{"compound": "Cu2RhSe4", "space_group": "P2/m", "system": "P substituting for Se (next to 2 Cu and 2 Rh), 1 in 16", "method": "r2SCAN+SOC", "density of states within about 0.4 eV of the Fermi level [states/eV per atom]": 0.388}
{"compound": "tetragonal Ni1 Se2", "space_group": "I4₁/amd, #141", "method": "HSE", "density of states within about 0.4 eV of the Fermi level [states/eV per atom]": 0.259}
{"compound": "hexagonal N1 V2 Zn1", "space_group": "P6₃/mmc, #194", "system": "neutral vacancy on the vanadium sublattice, calculated in a cell of 32 atoms", "method": "rev-vdW-DF2", "density of states within about 0.4 eV of the Fermi level [states/eV per atom]": 0.673}
{"compound": "Pd14InSb", "space_group": "P4/mmm", "system": "neutral In-on-Pd antisite (site 2 of 5), 32-atom cell", "method": "r²SCAN", "density of states within about 0.4 eV of the Fermi level [states/eV per atom]": 0.851}